DFT results

crystal & symmetry & system & method & remark & result \\
\hline
intermetallic Ba$_2$Li$_6$In & P$\bar{3}$m1, no. 164 & +1.5% uniaxial strain along [0001] & DFT (LDA) & doubtful: the k-mesh, or the interpolation on it, may be too coarse & density of states within about 0.2 eV of the Fermi level 0.616 states/eV per atom; energy relative to the unstrained cell 0.123 meV/atom; uniaxial stress, positive in tension 0.246 GPa \\
intermetallic Ba$_3$Mg$_3$In$_2$Ga & P$\bar{6}$2m, no. 189 & +1% biaxial strain in the (11-20) plane & TM & - & density of states within about 0.2 eV of the Fermi level 0.948 states/eV per atom \\
Mn3Ta5 & P4/mmm & - & DFT-PBEsol & - & density of states within about 0.2 eV of the Fermi level 0.370 states/eV per atom \\
Sn$_2$Si$_7$C & R3m, no. 160 & - & revTPSS & - & density of states within about 0.2 eV of the Fermi level 0.113 states/eV per atom \\
ZnIrMg$_{2}$O$_{6}$ & No. 146 & - & DFT (LDA) & - & density of states within about 0.2 eV of the Fermi level 0.699 states/eV per atom \\
Ni$_4$In$_3$Sn$_2$Sb (nickel indium tin antimonide) & P3m1, no. 156 & - & vdW-DF-C09 & - & density of states within about 0.2 eV of the Fermi level 0.386 states/eV per atom \\
intermetallic FeIr$_4$Cd$_3$ & P4/mmm, no. 123 & - & DFT-PBEsol & - & density of states within about 0.2 eV of the Fermi level 0.791 states/eV per atom; spin polarisation near the Fermi level 24.26 %; shear modulus (Hill average) 57.46 GPa; Young's modulus (Hill average) 157.6 GPa; elastic constant C11 319.5 GPa; elastic constant C12 101.4 GPa \\
Ga2In2Se3Te3 & P2/m & - & r²SCAN+D3(BJ) & - & density of states within about 0.2 eV of the Fermi level 0.242 states/eV per atom; shear modulus (Hill average) 18.47 GPa; Young's modulus (Hill average) 46.39 GPa; Poisson's ratio (Hill average) 0.256 \\
ZrPdAuIn & F-43m & - & DFT-r2SCAN & - & density of states within about 0.2 eV of the Fermi level 0.418 states/eV per atom; mean Fermi velocity 6.165 10⁵ m/s; shear modulus (Hill average) 28.11 GPa; Young's modulus (Hill average) 79.24 GPa; elastic constant C11 155.3 GPa; elastic constant C12 140.7 GPa \\
intermetallic Ni$_2$CuIn$_5$ & Imm2, no. 44 & at 8 GPa & WC & - & density of states within about 0.2 eV of the Fermi level 0.405 states/eV per atom \\
FeNi$_3$S$_4$ (iron nickel sulfide) & P$\bar{4}$3m, no. 215 & +3% biaxial strain in the (001) plane, other dimensions held & DFT-PBEsol & - & density of states within about 0.2 eV of the Fermi level 0.586 states/eV per atom; spin polarisation near the Fermi level 40.71 %; largest spin moment on one atom 0.929 μB; magnetocrystalline anisotropy (positive for an easy axis) -0.003 meV/atom; magnetocrystalline anisotropy per volume (positive for an easy axis) -0.028 MJ/m³; orbital moment of the most magnetic element -0.006 μB \\
Al$_4$Se$_3$S$_2$ & C2/m, no. 12 & - & DFT (LDA) & - & density of states within about 0.2 eV of the Fermi level 0.220 states/eV per atom \\
BaBi$_2$Se$_6$ (barium bismuth selenide) & P$\bar{3}$1m, no. 162 & - & LDA (VWN) & doubtful & density of states within about 0.2 eV of the Fermi level 0.367 states/eV per atom \\
SnZn$_4$Se$_5$ (tin zinc selenide) & I4/mmm, no. 139 & - & vdW-DF-C09 & - & density of states within about 0.2 eV of the Fermi level 0.182 states/eV per atom \\
intermetallic Pd$_3$Al & Pm$\bar{3}$m, no. 221 & - & DFT-HSE06 & - & density of states within about 0.2 eV of the Fermi level 0.488 states/eV per atom; mean Fermi velocity 5.554 10⁵ m/s \\
B2 ZrCu & - & +4.5% uniaxial strain along [111] & AM05 & - & density of states within about 0.2 eV of the Fermi level 1.394 states/eV per atom; mean Fermi velocity 2.946 10⁵ m/s \\
CaF2-type platinum dialuminide & - & +1% uniaxial strain along [111] & DFT-PBEsol & - & density of states within about 0.2 eV of the Fermi level 0.394 states/eV per atom; mean Fermi velocity 9.933 10⁵ m/s; energy relative to the unstrained cell 0.827 meV/atom; uniaxial stress, positive in tension 1.433 GPa \\
intermetallic Au$_4$NiGa & Cmmm, no. 65 & - & DFT-r2SCAN & - & density of states within about 0.2 eV of the Fermi level 0.379 states/eV per atom; shear modulus (Hill average) 24.77 GPa; Young's modulus (Hill average) 70.50 GPa; Poisson's ratio (Hill average) 0.423; longitudinal speed of sound in a polycrystal 3.405 km/s; transverse speed of sound in a polycrystal 1.245 km/s \\
MoRuSi & P-6m2 & on the lattice of MoRuGe & OFR2 & - & density of states within about 0.2 eV of the Fermi level 0.388 states/eV per atom; mean Fermi velocity 5.064 10⁵ m/s \\
PdNSe$_2$F$_6$ & Cmmm, no. 65 & - & vdW-DF-C09 & - & density of states within about 0.2 eV of the Fermi level 0.166 states/eV per atom \\
intermetallic LuHgSn$_2$ & P4/nmm, no. 129 & - & DFT-PBEsol & - & density of states within about 0.2 eV of the Fermi level 0.440 states/eV per atom; shear modulus (Hill average) 28.38 GPa; Young's modulus (Hill average) 75.01 GPa; elastic constant C11 94.69 GPa; elastic constant C12 61.58 GPa; elastic constant C13 53.79 GPa \\
ZrCoAs (zirconium cobalt arsenide) & P4/nmm, no. 129 & - & DFT-PBEsol & - & density of states within about 0.2 eV of the Fermi level 0.858 states/eV per atom \\
Ru4CoNi3 & Imm2 & at 20 GPa & vdW-DF & - & density of states within about 0.2 eV of the Fermi level 1.093 states/eV per atom; spin polarisation near the Fermi level -6.42 %; largest spin moment on one atom 0.728 μB \\
TiNbMo5 & Fmm2 & -1% uniaxial strain along [010] & DFT-PBEsol & - & density of states within about 0.2 eV of the Fermi level 0.829 states/eV per atom; energy relative to the unstrained cell 1.291 meV/atom; uniaxial stress, positive in tension -2.560 GPa \\
KSmSe$_2$ (potassium samarium selenide) & R$\bar{3}$m, no. 166 & on the lattice of KSmTe2 & DFT-PBEsol & - & density of states within about 0.2 eV of the Fermi level 2.343 states/eV per atom; mean Fermi velocity 0.431 10⁵ m/s; spin polarisation near the Fermi level 99.80 %; largest spin moment on one atom 5.256 μB \\
Sn$_3$SSe$_2$Te$_3$ & P3m1, no. 156 & - & rev-vdW-DF2 & - & density of states within about 0.2 eV of the Fermi level 0.384 states/eV per atom \\
intermetallic HfTaAl & P6$_3$/mmc, no. 194 & - & DFT-r2SCAN & - & density of states within about 0.2 eV of the Fermi level 0.334 states/eV per atom; shear modulus (Hill average) 81.54 GPa; Young's modulus (Hill average) 207.6 GPa; elastic constant C11 273.4 GPa; elastic constant C12 121.6 GPa; elastic constant C13 60.86 GPa \\
Al$_2$Ga$_3$PSb$_4$ & R3m, no. 160 & -3.6% uniaxial strain along [11-20] & DFT (LDA) & - & density of states within about 0.2 eV of the Fermi level 0.027 states/eV per atom \\
Zr2CoNi3Ge3 & Amm2 & +2% biaxial strain in the (001) plane & DFT-PBEsol & - & density of states within about 0.2 eV of the Fermi level 0.731 states/eV per atom; energy relative to the unstrained cell 11.68 meV/atom; mean in-plane stress, positive in tension 6.433 GPa \\
MgZr4N5 & I4/m & - & DFT (LDA) & - & density of states within about 0.2 eV of the Fermi level 0.222 states/eV per atom \\
intermetallic Ag$_3$Pd$_5$ & Imm2, no. 44 & - & vdW-DF3-opt2 & - & density of states within about 0.2 eV of the Fermi level 0.911 states/eV per atom \\
intermetallic PtAgCu$_2$ & P2/m, no. 10 & - & WC & - & density of states within about 0.2 eV of the Fermi level 0.347 states/eV per atom; mean Fermi velocity 7.194 10⁵ m/s \\